r²SCAN run on NdFeGe2 [P-1] (remark: 4f moments left out) finished: log-log slope of magnetic moment versus volume = 1.98, inverse volume compressibility = 83.9 GPa
r²SCAN run on Ag3Sc3HfSe8 [R-3m] finished: electron eff. mass (ab plane) = 0.90 m₀, m_e* along c = 1.2 m₀
r²SCAN run on La2Co2SnC [Immm] finished: log-log slope of magnetic moment versus volume = 3.81, inverse volume compressibility = 82.4 GPa
r²SCAN run on Sc2Ir6C [Fm-3m] finished: incompressibility = 280 GPa
r²SCAN run on Hf6RhSe2 [P-62m] finished: plasma frequency ω_p = 3.57 eV, rms electron group velocity at E_F = 4.38 ×10⁵ m/s, ρ_0 × λ = 17.3 ×10⁻¹⁶ Ω m², lowest plasma frequency ω_p = 1.71 eV, plasma frequency along the direction where it is highest = 5.70 eV, ρλ product along the best axis = 6.85 ×10⁻¹⁶ Ω m²
r2SCAN+rVV10 run on Cs3Ce2SnS6 [C2/m] finished: shortest Ce–S bond length = 2.80 Å, shortest Sn–S bond length = 2.92 Å, shortest Cs–S bond length = 3.43 Å
r2SCAN+U run on CuMn2CrO6 [P1] finished: average volume per atom = 9.9 Å3/atom
r²SCAN run on TaPt5 [Cmmm] finished: average volume per atom = 15.6 Å3/atom
r²SCAN run on Na2CaZn2S4 [C2/m] finished: ΔE_hull = 62 meV per atom, atomization energy per atom = 3.47 eV per atom, crystallographic density D_x = 2.89 g/cc
r²SCAN run on Ag2AuGe [C2/c] finished: reflectivity (450 nm) = 66 %, reflectivity (550 nm) = 72 %, reflectivity (633 nm) = 73 %, reflectivity (650 nm) = 73 %
r2SCAN+rVV10 run on HoTe2O5Cl [P-1] finished: shortest Te–O bond length = 1.86 Å, shortest Ho–O bond length = 2.25 Å, shortest Ho–Cl bond length = 2.91 Å, shortest Te–Cl bond length = 2.95 Å
r²SCAN run on Ti2Ni3Zn2 [R-3m] finished: reflectivity (450 nm) = 48 %, reflectivity (550 nm) = 47 %, reflectivity (633 nm) = 50 %, reflectivity (650 nm) = 52 %
r²SCAN run on Hf2CoCuGe2 [P3m1] finished: V_zz at the Co nucleus = 0.44 ×10²¹ V/m², asymmetry parameter η of the Co EFG tensor = 0.00, Co NQCC (absolute value) = 4.42 MHz, highest Co NQR frequency = 0.948 MHz, V_zz at the Cu nucleus = 1.25 ×10²¹ V/m², asymmetry parameter η of the Cu EFG tensor = 0.00
r2SCAN+rVV10 run on C4H7N9 [P21/c] finished: average QTAIM charge of C = 0.95 e, average QTAIM charge of H = 0.16 e, average QTAIM charge of N = -0.54 e
r2SCAN+U run on CaFeV(P2O7)2 [P1] finished: shortest P–O bond length = 1.49 Å, shortest V–O bond length = 1.83 Å, shortest Fe–O bond length = 1.97 Å, shortest Ca–O bond length = 2.24 Å
r²SCAN run on TaNi2Zn [P4/mmm] finished: DOS at E_F = 0.55 per eV per atom
r²SCAN run on Sc2MgZr [R3m] finished: CIELAB lightness L* = 80, CIE 1976 a* coordinate = 5, CIELAB b* = 8, CIE 1976 a,b chroma = 9
r²SCAN run on BaGe(AsO4)2 [C2/m] finished: elastic tensor component C11 = 106 GPa, elastic tensor component C12 = 56.7 GPa, elastic tensor component C13 = 27.3 GPa, elastic tensor component C22 = 229 GPa, elastic tensor component C23 = 44.6 GPa, elastic tensor component C33 = 118 GPa
r2SCAN+rVV10 run on CaLa2CBi [P4/mmm] finished: average QTAIM charge of Ca = 1.32 e, average QTAIM charge of La = 1.35 e, average QTAIM charge of C = -2.11 e, average QTAIM charge of Bi = -1.92 e
r²SCAN run on Bi3O2(PO4)2 [P-1] finished: average QTAIM charge of Bi = 2.15 e, average QTAIM charge of P = 3.87 e, average QTAIM charge of O = -1.42 e
r²SCAN run on Y2Ni2In [P4/mbm] finished: formation enthalpy = -0.50 eV per atom
HSE06 run on BaEr2CoO5 [Immm] (remark: 4f levels left out) finished: theoretical direct band gap = 3.22 eV
r2SCAN+U run on Pb2TiVO6 [I4mm] finished: antiferromagnetic transition temperature = 10 K, mean-field transition temperature T_MF = 24 K, Curie-Weiss temperature θ_CW = -20 K, magnon bandwidth = 13 meV, maximum spin wave speed c_max = 7.3 km/s
r²SCAN run on MgGaF6 [Fm-3m] finished: DOS at E_F = 0.67 per eV per atom
r²SCAN run on Pu2CS [R-3m] finished: total magnetic moment per atom = 0.00 μB/atom
r2SCAN+rVV10 run on TmTe2 [P4/nmm] finished: average Bader volume of Tm = 16.4 Å³, average Bader volume of Te = 33.7 Å³
HSE06 run on C14H18BrClN2 [P-1] finished: theoretical band gap E_g = 4.80 eV
r²SCAN run on Sr3Zn2In3 [Cmcm] finished: theoretical band gap E_g = 0.00 eV
r²SCAN run on Fe2Ni8In [C2/m] finished: PDOS(E_F) of iron 3d orbitals per eV per atom of Fe = 0.45, PDOS(E_F) of nickel 3d orbitals per eV per atom of Ni = 0.66, PDOS(E_F) of indium 5s orbitals per eV per atom of In = 0.063, PDOS(E_F) of indium 5p orbitals per eV per atom of In = 0.27
r²SCAN run on Sr3Pt2Cu4 [C2/m] finished: absorption cross section per particle volume (C_abs/V) for a small sphere immersed in water, 400 to 700 nm = 17 μm²/μm³, absorption cross section per particle volume (C_abs/V) for a small sphere immersed in water, 700 to 1350 nm = 11 μm²/μm³
r2SCAN+rVV10 run on ZrTeS [P3m1] finished: incompressibility = 31 GPa
r2SCAN+rVV10 run on Tl4BiF7 [C2/m] finished: electron m* at 2° relative to the a axis = 0.39 m₀, electron mass 2° off the ab-plane normal = 0.78 m₀, electron effective mass along b = 0.92 m₀